First-principles data

Ba1 P3 [C2/m] / r²SCAN / total magnetic moment per atom 0.00 μ_B/atom